Calculated properties

Within r2SCAN meta-GGA, tetragonal Nb₃RhIr₂ in P4/mmm, no. 123 is found to have a bulk modulus of 262 GPa.
LaAs2P3 in P21/m was studied in r2SCAN meta-GGA, where its quadrupole coupling size (As) equals 212 MHz and its highest NQR line (As) equals 112 MHz.
triclinic MnGa₂TeS₃ in P1, no. 1 was studied in HSE06 hybrid DFT, where its theoretical least direct gap equals 2.93 eV and its theoretical band gap with spin-orbit coupling equals 2.89 eV.
Within r2SCAN meta-GGA, hexagonal GdZnTl in P6₃/mmc, no. 194 is found to have an interband ε2 (3 eV) of 14 and an interband ε2 (5 eV) of 8.9.